Computed values

Within hybrid DFT (HSE06), the (10-10) surface of NScSnTi (No. 186) (13.7 Å film) is found to have an electron work function of 3.49 eV. Within DFT (r2SCAN), a (010) slab of HfIn₂ (about 14 Å thick, with Al for the outermost In) is found to have an electron work function of 4.01 eV. Within MS0, the (110) surface of Ti2WRu (P4/mmm) (10.9 Å film) is found to have an electron work function of 4.48 eV. Within hybrid DFT (HSE06), a (110) slab of AuMgPdY (about 12 Å thick) is found to have an electron work function of 3.32 eV. The (110) surface of Ni₅Sc₄Zr (No. 123) (4.4 Å film) was studied in r2SCAN+rVV10, where its electron work function equals 3.38 eV. Within r2SCAN+rVV10, the (010) surface of Al₃Ir (No. 63) (9.5 Å film) is found to have an electron work function of 4.56 eV. The (11-20) surface of Ba₄CuIrZn₂ (No. 187) (8.9 Å film) was studied in DFT (r2SCAN), where its electron work function equals 2.49 eV. The (110) surface of InMgRhZr (No. 216) (4.6 Å film) was studied in r2SCAN+SOC, where its electron work function equals 3.86 eV. The (110) surface of Cr₃V (No. 63) (9.3 Å film) was studied in DFT (PBEsol), where its electron work function equals 4.04 eV. Within r2SCAN+SOC, the (001) surface of AlCu₅Pt₄ (No. 2) (11.5 Å film) is found to have an electron work function of 5.02 eV. Within r2SCAN+rVV10, the (101) surface of Cr₃VW₂ (No. 123) (11.2 Å film) is found to have an electron work function of 4.08 eV. Within HSE12, a (10-10) slab of PbYbZn (about 8 Å thick, with Cd for the outermost Zn) is found to have an electron work function of 4.29 eV.